With harmonic transition-state theory on RPBE//rev-vdW-DF2, we obtain for the reaction Ru(CH3NC(CH3)NCH2)(Me-amd)* → Ru(Me-amd)* + CH3NC(CH3)NCH2* on Al-terminated RuAl(100) (Me-amd: N,N'-dimethylacetamidinate) (remark: the barrier may be far too high, as the path may not begin at the reactant's lowest pose) a log10 of the forward rate coefficient in s⁻¹ at 200 °C of 4.1, a log10 of the forward rate coefficient in s⁻¹ at 300 °C of 5.8, a log10 of the forward rate coefficient in s⁻¹ at 400 °C of 7.0 and a log10 kb (s⁻¹ per site, unit coverages) at 300 °C of 4.6.

Calculations on LiZrSe2 in P-3m1 (r2SCAN structure) with DFT-r2SCAN (remark: the lattice has imaginary phonons at 295 K in one or more functionals) yield a ballistic-limit conductance per cross-sectional area, current crossing the (0001) plane of 0.187 ×10¹⁵ S/m², a ballistic-limit conductance per cross-sectional area, current crossing the (101̄0) plane of 0.523 ×10¹⁵ S/m², a ballistic-limit conductance per cross-sectional area, current crossing the (112̄0) plane of 0.521 ×10¹⁵ S/m² and a ballistic-limit conductance per cross-sectional area, current crossing the (101̄1) plane of 0.469 ×10¹⁵ S/m².

Calculations on a free pair of neutral zinc and lanthanum atoms (lowest-energy electronic solution found, vs. two non-interacting atoms) with scalar-relativistic CCSD(T) (remark: not checked against measurements) yield an E_int at R = 0.9 Å of 278.3 eV, an E_int at R = 1 Å of 173.2 eV, an E_int at R = 1.1 Å of 111.9 eV, an E_int at R = 1.2 Å of 74.46 eV, an E_int at R = 1.3 Å of 50.38 eV and an E_int at R = 1.4 Å of 34.42 eV.

Calculations on 1-octanethiol adsorbed on a-SiO₂ with a surface OH coverage of 4.1 per nm² (2.90 nm² supercell, gas pressure 10 Pa) with transition-state theory on HSE06-D3(BJ)//r²SCAN+rVV10 (remark: not checked against measurements; one patch of a glass that a learned potential made; the slab has a lower form) yield a base-10 logarithm of the equilibrium fractional coverage of the intact adsorbate at 250 °C, without reactions of -3.8.

With HSE06 ΔSCF on r²SCAN geometries, we obtain for a boron-on-silicon substitution neighboring the oxygen vacancy (B(Si)–V(O)) in sinoite (Si₂N₂O) (charge +1, atom: B with 3 N at 1.47 to 1.48 Å, part of the defect) (remark: such values missed their lab check, which had only other elements) a B 1s XPS chemical shift vs. B on the Si site (q = -1) of 0.82 eV.

Calculations on CH3CHCHC(CH3)O adsorbed on Al-terminated θ-CuAl2(001) with rev-vdW-DF2 yield a smallest bond length between C of the adsorbate and Al of the surface of 2.04 Å, a smallest bond length between O of the adsorbate and Al of the surface of 1.83 Å, a longest C-C bond length in the adsorbate of 1.54 Å and a d(C–O) in the adsorbate of 1.30 Å.

Calculations on Fe on In's site in zinc-blende InAs in F-43m (neutral, 5 unpaired electrons) with DFT-PBEsol yield a Fe–As distance to the 4 nearest As neighbors of 2.41 Å.

Calculations on an O atom (bonded to H and C, and to Zr of the surface; donating an H bond to O) of intact adsorbed acetylacetone (enol) on clean (1̄11)-oriented monoclinic ZrO₂ surface (coverage 0.75 × 10¹⁴ cm⁻²) with r²SCAN ΔSCF on r²SCAN+rVV10 geometries (remark: its lab check passed, but had no case like this; at best metastable, as a reacted form is lower) yield an O 1s core-electron binding energy (CEBE) from the adsorbate-free substrate's vacuum level on a scale anchored to one measured line of 537.78 eV, an O 1s CLS relative to the substrate component of 2.63 eV, an O 1s initial-state shift vs. the substrate line of 1.31 eV and an O 1s final-state shift vs. the substrate line of 1.32 eV.

Calculations on an O atom (bonded to 1 In and 2 Zn; 3.53 Å from the defect) at an O vacancy (charge +2; the missing O was bonded to 1 In, 1 Ga and 1 Zn; nearest metals In at 2.3 Å, Zn at 2.4 Å, Ga at 2.7 Å, Zn at 2.9 Å and Zn at 3.5 Å) in reduced-density amorphous InGaZnO₄ (ρ = 4.75 g cm⁻³) with LAK on r²SCAN geometries (remark: such values missed their lab check; a learned potential made the glass; includes a lasting rearrangement of the glass) yield a NQCC C_Q for ¹⁷O of 3.78 MHz.

With r²SCAN+rVV10, we obtain for the reaction Zn(C2H5)2(g) → ZnC2H5* + C2H5* (dissociative adsorption; ZnC2H5 goes to the P atom and C2H5 to the In atom) at two bonded surface atoms (bare In and bare P) on bare InP(111)A-(2×2) (1.80 nm² supercell) a formed Zn-P bond length in the final state (FS) of 2.40 Å and a formed C-In bond length in the final state (FS) of 2.20 Å.

With r²SCAN+rVV10, we obtain for the tetragonal P42/nmc phase of HfO₂ with La on 6.25% of the cation sublattice, 1.56% of O sites vacant for charge compensation and a further 3.12% vacant without compensation (cell and ions relaxed to zero stress, single Hf₃₀La₂O₆₁ SQS cell) (remark: the tetragonal cell is distorted, and is tetragonal only on average) an average volume per cation of 33.52 Å^3.

With DFT-HSE06, we obtain for a titanium-on-tin substitution (Ti(Sn)) in cassiterite (SnO₂) (charge +1, spin 1/2, about C2v symmetry, nucleus: Ti with 6 O at 1.85 to 2.21 Å, part of the defect, 2.21 Å from the atom with the most spin) an atomic spin population (Voronoi partitioning) of -0.020 electrons, an atomic s spin population ρs (PAW sphere) of -0.001 electrons, a p-projected spin magnetization within the atom's PAW sphere of -0.002 electrons and a d-orbital spin population in the atom's PAW sphere of -0.017 electrons.

Calculations on the gas-phase conversion of CuI to Cu(SiH₃) via silylation by SiH₄ with release of HI with r²SCAN-D4//ωB97X-D3(BJ) (remark: not checked against measurements; the saddle lies below the separated products) yield an activation enthalpy at 298 K relative to the separated reactants on the singlet surface of 22.3 kJ/mol.

Calculations on S substituting for Si at the Σ3 (112)[1-10] symmetric tilt grain boundary in fluorite CoSi2 (one solute atom per 1.04 nm²) with DFT-PBEsol (remark: not checked against measurements) yield a solute binding energy at the most stable site relative to a substitutional site in bulk CoSi₂, negative if bound of -0.24 eV.

With r²SCAN+rVV10, we obtain for H2 adsorbed on Cu(100), with half a layer of Cl in fourfold hollows (c(2×2)) (surface cell area 1.01 nm²) a shortest H–Cl distance between the molecule and the surface (H in the molecule, Cl in the surface) of 3.23 Å and a net molecular charge in the adsorbed state (Bader partitioning) of 0.00 e.

With CCSD(T)//PBE0-D3(BJ), we obtain for the gas-phase reaction GeBr4 + H2S → GeBr3(SH) + HBr (remark: not checked against measurements) a molar enthalpy of reaction, Δ_rH_m, at 298 K of 22.7 kJ/mol.